{"formula": "F* on Rh(111) with 13.9 pre-adsorbed F* per nm²", "case": "lateral cell area: 1.01 nm²", "xc": "rev-vdW-DF2", "net atoms-in-molecules (AIM) charge of the adsorbate [e]": -0.50, "adsorption-induced work function change [eV]": -0.15, "highest unscaled harmonic adsorbate frequency ω_max [cm⁻¹]": 392}
{"formula": "PH2 adsorbed on Ru(0001)", "xc": "rev-vdW-DF2", "net atoms-in-molecules (AIM) charge of the adsorbate [e]": -0.16, "work function change upon adsorption at one adsorbate per 1.02 nm² [eV]": -0.12, "highest unscaled harmonic adsorbate frequency ω_max [cm⁻¹]": 1493}
{"formula": "COOH on the (110) surface of molybdenum", "xc": "rev-vdW-DF2", "net atoms-in-molecules (AIM) charge of the adsorbate [e]": -1.01, "work function change upon adsorption at one adsorbate per 1.12 nm² [eV]": -0.10, "highest unscaled harmonic adsorbate frequency ω_max [cm⁻¹]": 3571}
{"formula": "(2,4-dimethylpentadienyl)(ethylcyclopentadienyl)ruthenium adsorbed on amorphous SiO2 with 4.1 Si-CH3 per nm²", "case": "coverage 0.69 per nm², intact", "xc": "r²SCAN+rVV10", "remark": "one small patch, and a learned potential made the glass", "net QTAIM charge of the adsorbate [e]": 0.02, "vacuum level shift ΔE_vac due to adsorption [eV]": -0.06}
{"formula": "cyclic C(CH2CH3)(O)CHCHCHCH adsorbed on the Ir(111) surface", "xc": "rev-vdW-DF2", "net atoms-in-molecules (AIM) charge of the adsorbate [e]": -0.50, "work function change upon adsorption at one adsorbate per 1.03 nm² [eV]": -0.92, "highest unscaled harmonic adsorbate frequency ω_max [cm⁻¹]": 3080}
{"formula": "adsorbed CH2C on Al/Co-terminated CoAl(110)", "xc": "rev-vdW-DF2", "net atoms-in-molecules (AIM) charge of the adsorbate [e]": -0.87, "work function change upon adsorption at one adsorbate per 0.91 nm² [eV]": -0.30, "highest unscaled harmonic adsorbate frequency ω_max [cm⁻¹]": 3041}
{"formula": "SiF4 on suspended monolayer hexagonal BN", "case": "non-dissociative adsorption, θ = 0.74 nm⁻²", "xc": "r²SCAN+rVV10", "net QTAIM charge of the adsorbate [e]": -0.02, "vacuum level shift ΔE_vac due to adsorption [eV]": 0.02}
{"formula": "iPrOH adsorbed on chlorinated monoclinic HfO2(-111), with 2.3 terminal Cl and 6.9 bridging Cl per nm²", "case": "non-dissociative adsorption, θ = 0.76 nm⁻²", "xc": "r²SCAN+rVV10", "net QTAIM charge of the adsorbate [e]": 0.04, "vacuum level shift ΔE_vac due to adsorption [eV]": -0.68}